First-principles data

| crystal | space group | case | method | result |
|---|---|---|---|---|
| triclinic IrAl2O5 | P-1 | - | DFT-r2SCAN | density ρ 7.00 g/cm³; energy above the convex hull of competing phases 187 meV/atom; energy of cohesion 5.80 eV atom⁻¹ |
| trigonal Mo5V3Li4N12 | P321 | - | DFT-r2SCAN | density ρ 6.28 g/cm³; energy above the convex hull of competing phases 58 meV/atom; energy of cohesion 5.34 eV atom⁻¹; DOS at EF 0.17 per eV per atom |
| monoclinic In5Pd7 | C2/m | - | DFT-r2SCAN | formation enthalpy -0.55 eV atom⁻¹ |
| tetragonal Mo2La2O7 | I4_1/a | bands: r2scan, kelvin: 600 | r²SCAN+DMFT on the frontier bands at 600 K, paramagnetic | long-lived local moment from DMFT on the frontier bands 2 μ_B |